AgCu₈ [I4/mmm] by PET-OMAD-S (machine-learned potential) → lowest q = 0 optical phonon frequency ν_opt (minus sign if imaginary) 60.64 1/cm
Nb₅WC₃ [P3m1] by DFT-PBEsol → lowest q = 0 optical phonon frequency ν_opt (minus sign if imaginary) 62.84 1/cm, phonon-limited basal-plane resistivity at 300 K 24.42 micro-ohm cm, ρ_ph(300 K) along c 23.06 micro-ohm cm, λ 0.267, electronic MFP λ_e (T = 300 K) 9.715 nm
RuZn₂ [P4/mmm] by DFT-r2SCAN → lowest q = 0 optical phonon frequency ν_opt (minus sign if imaginary) 76.38 1/cm, phonon-limited basal-plane resistivity at 300 K 16.47 micro-ohm cm, ρ_ph(300 K) along c 17.58 micro-ohm cm, λ 0.442, electronic MFP λ_e (T = 300 K) 8.175 nm
Ba2Mg3Al [R-3m] by DFT-PBEsol → lowest q = 0 optical phonon frequency ν_opt (minus sign if imaginary) 81.29 1/cm, phonon-limited basal-plane resistivity at 300 K 65.20 micro-ohm cm, ρ_ph(300 K) along c 50.24 micro-ohm cm, λ 0.552, electronic MFP λ_e (T = 300 K) 3.649 nm
double perovskite barium indium tantalate by DFT-PBEsol → lowest q = 0 optical phonon frequency ν_opt (minus sign if imaginary) -35.37 1/cm
La₂W₄SiGe₃C₂ [I4mm], [110] axis strained uniaxially by -0.8% by PET-MAD-S 1.6 (machine-learned potential) → lowest q = 0 optical phonon frequency ν_opt (minus sign if imaginary) 90.37 1/cm
Li₂ScTlS₂Se₂ [P1], [010] axis strained uniaxially by -0.75% by DFT-HSE06 → lowest q = 0 optical phonon frequency ν_opt (minus sign if imaginary) 66.02 1/cm
Co3Si [P63/mmc] by PET-MAD-S 1.6 (machine-learned potential) → lowest q = 0 optical phonon frequency ν_opt (minus sign if imaginary) 73.96 1/cm
Ba3As2P4N8O6 [P-1], -2.4% uniaxial strain along [001] by DFT-r2SCAN → lowest q = 0 optical phonon frequency ν_opt (minus sign if imaginary) 59.26 1/cm, mean clamped-ion dielectric constant 3.712, polarization-averaged long-wavelength refractive index 1.927
YZrIr₂Al [I-4m2], [001] axis strained uniaxially by -2.4% by DFT-r2SCAN → lowest q = 0 optical phonon frequency ν_opt (minus sign if imaginary) 84.18 1/cm
CsClF [I4/mmm] by PET-MAD-S 1.6 (machine-learned potential) → lowest q = 0 optical phonon frequency ν_opt (minus sign if imaginary) 35.40 1/cm
Li₂ZnSnSeTe₃ [Cm] by MACE-MPA-0 (machine-learned potential) → lowest q = 0 optical phonon frequency ν_opt (minus sign if imaginary) 49.21 1/cm
K₄H₂ClBr [P2/m], (001)-plane biaxial strain: -1.5% by PBEsol+D3 → lowest q = 0 optical phonon frequency ν_opt (minus sign if imaginary) 53.16 1/cm
IrPS [P213] by DFT-r2SCAN → lowest q = 0 optical phonon frequency ν_opt (minus sign if imaginary) 139.2 1/cm, mean clamped-ion dielectric constant 13.01, polarization-averaged long-wavelength refractive index 3.607, Δn (n_e − n_o) 0.000
AuMgBi [F-43m], under 3 GPa by DFT-HSE06 → lowest q = 0 optical phonon frequency ν_opt (minus sign if imaginary) 116.0 1/cm
NbIr₂ [I4/mmm] by BLYP → lowest q = 0 optical phonon frequency ν_opt (minus sign if imaginary) 42.10 1/cm